Simulation summary

Calculations on WMo2Se6 (space group P3m1) with r²SCAN+rVV10 yield a calculated dE_g^dir/d ln V of -1.31 eV and a bulk modulus of elasticity of 34.7 GPa.

Calculations on Sr2Pt4Ge3Si (space group #115) with DFT (r2SCAN) yield a Pt 5d orbital occupancy per atom of 9.1, a band center ε_5d − E_F of occupied Pt states of -3.82 eV, a Ge 4s orbital occupancy per atom of 1.5, a band center ε_4s − E_F of occupied Ge states of -9.06 eV, a Ge 4p orbital occupancy per atom of 3.0 and a band center ε_4p − E_F of occupied Ge states of -3.72 eV.

With DFT (r2SCAN), we obtain for K2CaV2O7 (space group P-1) an elastic stiffness C11 of 73.5 GPa, an elastic stiffness C12 of 12.1 GPa, an elastic stiffness C13 of 27.2 GPa, an elastic stiffness C22 of 73.9 GPa, an elastic stiffness C23 of 17.5 GPa and an elastic stiffness C33 of 72.9 GPa.

With r²SCAN+rVV10 shifted to the HSE06 gap, we obtain for selenium tetrafluoride (space group #19) an index of refraction along a at a wavelength of 589 nm of 1.54, a refractive index along the b axis at 589 nm of 1.63 and a RI at 589 nm (along c) of 1.64.

With DFT (r2SCAN), we obtain for Rh2CrAl (space group Fm-3m) a ħω_p of 2.22 eV, an rms band velocity at the Fermi level of 1.64 ×10⁵ m/s and a resistivity–mean free path product (ρλ) of 18.2 ×10⁻¹⁶ Ω m².

With DFT (r2SCAN), we obtain for the Y-Co-Pd compound Y3CoPd (space group #12) a formation energy of -0.3 eV per atom.

Calculations on the Cu-Au-Zn compound Cu8AuZn4 (space group #25) with DFT (r2SCAN) yield a Cu 3d partial density of states at the Fermi level per eV per Cu atom of 0.086, an Au 5d partial density of states at the Fermi level per eV per Au atom of 0.096 and a Zn 3d partial density of states at the Fermi level per eV per Zn atom of 0.007.

With DFT (r2SCAN), we obtain for the strontium nickel silicide SrNiSi (space group #14) a L* (CIELAB colour) of 74, a CIELAB a* of -2, a CIE b* of 4 and a CIE 1976 a,b chroma of 4.

Calculations on the cobalt rhodium telluride CoRh2Te2 (space group #72) with DFT (r2SCAN) yield a Co 3d partial density of states at the Fermi level per eV per Co atom of 0.82, a Rh 4d partial density of states at the Fermi level per eV per Rh atom of 0.70, a Te 5s partial density of states at the Fermi level per eV per Te atom of 0.039 and a Te 5p partial density of states at the Fermi level per eV per Te atom of 0.26.

With r²SCAN+rVV10, we obtain for selenium (space group #12) an electron effective mass along [010] of 0.23 m_e, an electron mass 3° off the [10−1] direction of 0.28 m_e and an electron effective mass at 28° from c* of 0.44 m_e.

With DFT (r2SCAN), we obtain for the scandium magnesium oxide Sc4MgO (space group #15) a formation energy of -1.0 eV per atom.

With DFT (r2SCAN), we obtain for Nb3Au (space group Cmmm) a worst-axis ρ_0λ of 15.2 ×10⁻¹⁶ Ω m².

With r²SCAN+rVV10, we obtain for Fr2AgBr4 (space group I4/mmm) a dip position in the reflection spectrum of 440 nm and a R at the reflectance dip of 3 %.

With hybrid DFT (HSE06), we obtain for the cesium gadolinium selenide CsGdSe2 (space group #166) a calculated bandgap of 2.6 eV.

Calculations on the Ca-Zn-Bi compound Ca3Zn2Bi4 (space group #12) with r²SCAN+rVV10 yield a reflectivity for light of wavelength 450 nm of 50 %, a reflectivity for light of wavelength 550 nm of 48 %, a reflectivity for light of wavelength 633 nm of 45 % and a reflectivity for light of wavelength 650 nm of 43 %.

With r²SCAN+rVV10, we obtain for C32H34B2N4O4 (space group P-1) a conduction-band effective mass along the [110] axis of 0.82 m_e.